* IrBa2 in P63mc: r²SCAN ab-plane electron-phonon resistivity at 300 K 102.0 micro-ohm cm, e-ph resistivity at 300 K (I ∥ c) 83.67 micro-ohm cm, λep 0.551, mean free path le of conduction electrons at 300 K 3.516 nm
* W3V2TaC3 in P3m1, cell parameters taken from TaNb2W3C3: PBEsol ab-plane electron-phonon resistivity at 300 K 17.56 micro-ohm cm, e-ph resistivity at 300 K (I ∥ c) 19.33 micro-ohm cm, λep 0.333, mean free path le of conduction electrons at 300 K 7.037 nm
* Ni5ZrAs in P4/mmm, cell parameters taken from ZrPd5As: PBEsol ab-plane electron-phonon resistivity at 300 K 59.24 micro-ohm cm, e-ph resistivity at 300 K (I ∥ c) 69.94 micro-ohm cm, λep 0.290, mean free path le of conduction electrons at 300 K 4.487 nm
* RuPt2AuAl2 in P-4m2, on the lattice of RuPt2CuAl2: r²SCAN ab-plane electron-phonon resistivity at 300 K 22.32 micro-ohm cm, e-ph resistivity at 300 K (I ∥ c) 84.59 micro-ohm cm, λep 0.269, mean free path le of conduction electrons at 300 K 6.816 nm
* Sn2InTe3 in P-3m1: PBEsol (remark: doubtful) ab-plane electron-phonon resistivity at 300 K 56.65 micro-ohm cm, e-ph resistivity at 300 K (I ∥ c) 45.03 micro-ohm cm, λep 0.684, mean free path le of conduction electrons at 300 K 4.723 nm
* Zn2Ta in I4/mmm: r²SCAN ab-plane electron-phonon resistivity at 300 K 7.399 micro-ohm cm, e-ph resistivity at 300 K (I ∥ c) 26.33 micro-ohm cm, λep 0.269, mean free path le of conduction electrons at 300 K 14.66 nm
* PdWTi2 in P4/mmm: r²SCAN ab-plane electron-phonon resistivity at 300 K 15.11 micro-ohm cm, e-ph resistivity at 300 K (I ∥ c) 28.30 micro-ohm cm, λep 0.386, mean free path le of conduction electrons at 300 K 7.445 nm
* WTiAl10 in P312: r²SCAN ab-plane electron-phonon resistivity at 300 K 48.33 micro-ohm cm, e-ph resistivity at 300 K (I ∥ c) 82.13 micro-ohm cm, λep 0.596, mean free path le of conduction electrons at 300 K 4.887 nm
* GaPt in P63/mmc, cell parameters taken from PtSn: r²SCAN ab-plane electron-phonon resistivity at 300 K 15.01 micro-ohm cm, e-ph resistivity at 300 K (I ∥ c) 32.34 micro-ohm cm, λep 0.597, mean free path le of conduction electrons at 300 K 7.917 nm
* Ti4C2PSe in P-6m2: r²SCAN ab-plane electron-phonon resistivity at 300 K 23.62 micro-ohm cm, e-ph resistivity at 300 K (I ∥ c) 51.94 micro-ohm cm, λep 0.307, mean free path le of conduction electrons at 300 K 6.452 nm
* ordered Ti2In0.5Al0.5 in P-6m2: r²SCAN (remark: doubtful) ab-plane electron-phonon resistivity at 300 K 162.5 micro-ohm cm, e-ph resistivity at 300 K (I ∥ c) 95.97 micro-ohm cm, λep 0.834, mean free path le of conduction electrons at 300 K 1.491 nm
* InCuPd2 in P4/mmm: PBEsol ab-plane electron-phonon resistivity at 300 K 8.414 micro-ohm cm, e-ph resistivity at 300 K (I ∥ c) 4.892 micro-ohm cm, λep 0.135, mean free path le of conduction electrons at 300 K 27.57 nm
* TaZrP in P-62m: PBEsol (remark: doubtful) ab-plane electron-phonon resistivity at 300 K 310.6 micro-ohm cm, e-ph resistivity at 300 K (I ∥ c) 89.69 micro-ohm cm, λep 1.558, mean free path le of conduction electrons at 300 K 1.387 nm
* CuZnBaSi in R3m: r²SCAN ab-plane electron-phonon resistivity at 300 K 44.06 micro-ohm cm, e-ph resistivity at 300 K (I ∥ c) 162.4 micro-ohm cm, λep 1.103, mean free path le of conduction electrons at 300 K 3.770 nm
* hexagonal hafnium diboride: r²SCAN ab-plane electron-phonon resistivity at 300 K 4.688 micro-ohm cm, e-ph resistivity at 300 K (I ∥ c) 5.697 micro-ohm cm, λep 0.134, mean free path le of conduction electrons at 300 K 45.81 nm; vs expt.: resistivity = 9 μΩ cm (hexagonal), resistivity = 10 μΩ cm
* Sn2ZrSc3 in P-4m2: r²SCAN ab-plane electron-phonon resistivity at 300 K 74.43 micro-ohm cm, e-ph resistivity at 300 K (I ∥ c) 134.1 micro-ohm cm, λep 0.460, mean free path le of conduction electrons at 300 K 3.139 nm